[r2SCAN+rVV10] B2H6/Ni(111), clean surface, molecular adsorption, coverage 1.20 nm⁻² (remark: at best metastable, as a reacted form is lower in r2SCAN+rVV10): shortest adsorbate–surface B–Ni distance = 2.06 angstrom, shortest adsorbate–surface H–Ni distance = 1.57 angstrom, largest change in boron-hydrogen bond length on adsorption = 0.149 angstrom
[rev-vdW-DF2] BCl3 on clean NiAl(110), molecular adsorption, coverage 1.08 nm⁻²: shortest adsorbate–surface B–Ni distance = 2.04 angstrom